Computed values

Task: estimate the r2SCAN meta-GGA result for a Ga vacancy near the interface of Al2O3 on GaN(0001) (0.8 Å into GaN from interface 1, Ga-face GaN (0001) / Al2O3, mixed 3 N, 1 O coordination) (remark: one site in one model; a metastable level in HSE06; the defect moves or rebonds away from this site; includes a wider rearrangement of the stack; not converged with the cell's size; the same calculation in HSE06 missed its lab check).
Answer: defect transition level (+2/+1) above EV of GaN 1.44 eV and defect transition level (+2/-1) above EV of GaN 1.02 eV